Computed values

Formula & Space group & Case & Theory & Result \\
\hline
wolframite indium orthotantalate & - & Pt substituting for Ta, substitution level 1/4 & r2SCAN+rVV10 & substitutional energy 10.3 eV \\
AgPdSc$_2$ & Fm$\bar{3}$m & neutral Pd vacancy, 32-atom supercell, referenced to the pure elements & DFT-PBEsol & energy of formation 2.6 eV \\